Computed values

| formula | space group | case | method | result |
|---|---|---|---|---|
| Ga5CoY | #123 | (001)-plane biaxial strain: +4.5%, cell clamped out of plane | PET-OMAD-S (machine-learned potential) | strain energy per atom 39.91 meV per atom; avg. in-plane stress (+ = tension) 7.561 GPa |
| Al2PAs | #160 | (0001)-plane biaxial strain: +3%, cell clamped out of plane | DFT (PBE) | strain energy per atom 21.56 meV per atom; avg. in-plane stress (+ = tension) 4.875 GPa |
| Al2NP | #156 | +1.2% (0001) biaxial strain | DFT (PBE) | strain energy per atom 2.975 meV per atom; avg. in-plane stress (+ = tension) 2.531 GPa |
| CoNi3Ge2Si2 | P4mm | +1.6% uniaxial strain along [001], other dimensions held | SevenNet-0 (machine-learned potential) | strain energy per atom 3.374 meV per atom; uniaxial stress (tension positive) 5.202 GPa |